Computed values

compound  system  method  remark  result
Cu(dmap)2 adsorbed on Al/Cu-terminated η2-CuAl(001) (axes b < c < a)  dmap: 1-dimethylamino-2-propoxide  r²SCAN+rVV10//rev-vdW-DF2  the same calculation in rev-vdW-DF2 missed its lab check on binding energies  harmonic Gibbs free energy of adsorption at 10 Pa and 200 °C -3.64 eV; harmonic Gibbs free energy of adsorption at 10 Pa and 300 °C -3.32 eV; harmonic Gibbs free energy of adsorption at 10 Pa and 400 °C -3.00 eV
Al(hfac)(CH3)2 adsorbed on Rh(100)  hfac: hexafluoroacetylacetonate  r²SCAN+rVV10//rev-vdW-DF2  the same calculation in rev-vdW-DF2 missed its lab check on binding energies  harmonic Gibbs free energy of adsorption at 10 Pa and 200 °C -1.99 eV; harmonic Gibbs free energy of adsorption at 10 Pa and 300 °C -1.64 eV; harmonic Gibbs free energy of adsorption at 10 Pa and 400 °C -1.29 eV
Al(CH3CH(CH2)CH3)2Cp/NiAl(100) (Al-terminated)  -  r²SCAN+rVV10//rev-vdW-DF2  the same calculation in rev-vdW-DF2 missed its lab check on binding energies; a bond is so stretched that an adsorbate may be little more than its pieces; an adsorbate's ring lies on the surface, and has nearly left its metal  harmonic Gibbs free energy of adsorption at 10 Pa and 200 °C -1.51 eV; harmonic Gibbs free energy of adsorption at 10 Pa and 300 °C -1.18 eV; harmonic Gibbs free energy of adsorption at 10 Pa and 400 °C -0.84 eV
CH2CH2CH2CH2CHCH ring adsorbed on Al/Ru-terminated RuAl(110)  -  rev-vdW-DF2  this method missed its lab check on binding energies  harmonic Gibbs free energy of adsorption at 10 Pa and 200 °C -0.03 eV; harmonic Gibbs free energy of adsorption at 10 Pa and 300 °C 0.23 eV; harmonic Gibbs free energy of adsorption at 10 Pa and 400 °C 0.49 eV
CH3 on the Al-terminated (110) surface of D0₂₃ ZrAl3  -  optB88-vdW//rev-vdW-DF2  the same calculation in rev-vdW-DF2 missed its lab check on binding energies  harmonic Gibbs free energy of adsorption at 10 Pa and 200 °C -1.03 eV; harmonic Gibbs free energy of adsorption at 10 Pa and 300 °C -0.81 eV; harmonic Gibbs free energy of adsorption at 10 Pa and 400 °C -0.59 eV
cyclo[C(CH2CH3)CH2CH2CH2CH] adsorbed on Co/Si-terminated CoSi2(110)  -  rev-vdW-DF2  this method missed its lab check on binding energies  harmonic Gibbs free energy of adsorption at 10 Pa and 200 °C 0.23 eV; harmonic Gibbs free energy of adsorption at 10 Pa and 300 °C 0.52 eV; harmonic Gibbs free energy of adsorption at 10 Pa and 400 °C 0.81 eV
O2 on Ir(100)  -  rev-vdW-DF2  this method missed its lab check on binding energies  harmonic Gibbs free energy of adsorption at 10 Pa and 200 °C -0.77 eV; harmonic Gibbs free energy of adsorption at 10 Pa and 300 °C -0.52 eV; harmonic Gibbs free energy of adsorption at 10 Pa and 400 °C -0.27 eV
SiH3F adsorbed on Si-terminated ZrSi2(021) (c < a < b)  -  r²SCAN+rVV10//rev-vdW-DF2  the same calculation in rev-vdW-DF2 missed its lab check on binding energies  harmonic Gibbs free energy of adsorption at 10 Pa and 200 °C 0.64 eV; harmonic Gibbs free energy of adsorption at 10 Pa and 300 °C 0.86 eV; harmonic Gibbs free energy of adsorption at 10 Pa and 400 °C 1.08 eV
Al(CH3CH(CH2)CH3)2(acac) adsorbed on Al/Cu-terminated θ-CuAl2(101)  acac: acetylacetonate  rev-vdW-DF2  this method missed its lab check on binding energies  harmonic Gibbs free energy of adsorption at 10 Pa and 200 °C 0.41 eV; harmonic Gibbs free energy of adsorption at 10 Pa and 300 °C 0.75 eV; harmonic Gibbs free energy of adsorption at 10 Pa and 400 °C 1.08 eV
Al(iPr-amd)I2 on the Al/Co-terminated CoAl(110) surface  iPr-amd: N,N'-diisopropylacetamidinate  RPBE//rev-vdW-DF2  the same calculation in rev-vdW-DF2 missed its lab check on binding energies; an adsorbate has partly split  harmonic Gibbs free energy of adsorption at 10 Pa and 200 °C 0.02 eV
chd adsorbed on Si/Ti-terminated Ti5Si3(0001)  chd: 1,3-cyclohexadiene  r²SCAN+rVV10//rev-vdW-DF2  the same calculation in rev-vdW-DF2 missed its lab check on binding energies; run without spin, with rev-vdW-DF2's change with spin added; the program warned about an electronic state  harmonic Gibbs free energy of adsorption at 10 Pa and 200 °C -1.26 eV; harmonic Gibbs free energy of adsorption at 10 Pa and 300 °C -0.96 eV; harmonic Gibbs free energy of adsorption at 10 Pa and 400 °C -0.67 eV
SiBr3N(CH3)2 adsorbate on a Mo/Si-terminated (110) slab of tetragonal MoSi2  -  RPBE//rev-vdW-DF2  the same calculation in rev-vdW-DF2 missed its lab check on binding energies; an adsorbate has partly split  harmonic Gibbs free energy of adsorption at 10 Pa and 200 °C 0.75 eV; harmonic Gibbs free energy of adsorption at 10 Pa and 300 °C 1.03 eV; harmonic Gibbs free energy of adsorption at 10 Pa and 400 °C 1.30 eV
adsorbed SiHCl3 on Ni–Si-terminated NiSi(010) (lattice constants ordered b < a < c)  -  optB88-vdW//rev-vdW-DF2  the same calculation in rev-vdW-DF2 missed its lab check on binding energies; some starts fell apart, so it may be short-lived  harmonic Gibbs free energy of adsorption at 10 Pa and 200 °C 0.30 eV; harmonic Gibbs free energy of adsorption at 10 Pa and 300 °C 0.56 eV; harmonic Gibbs free energy of adsorption at 10 Pa and 400 °C 0.82 eV